Calculated properties

Calculations on the band of the Si-Cl stretch of Cl bonded to Si (mixed with the motion of the slab's own bonds; one mode per cell) at the reacting site before the step Cl* + H* → HCl(g) (at two bonded surface atoms (Si-Cl and Ge-H)) on otherwise H-covered Si(110) (1.3 nm² cell) with PBEsol yield a mean length of the stretching bonds of 2.093 Å. With rev-vdW-DF2, we obtain for the band of the antisymmetric Si-O stretch of O bonded to two Si (the lower in wavenumber of 2 such; one mode per cell) at the reacting site after the step O-H* + O-SiCl3* → (O)2SiCl2* + HCl (earlier: SiCl4 binds at O-H and loses Cl as HCl) on amorphous SiO2 surface model (OH coverage = 4.1 nm⁻²) (slab model with a cell area of 1.5 nm²) (remark: one small patch, and a learned potential made the glass; the product may have lower forms) a mean length of the stretching bonds of 1.658 Å.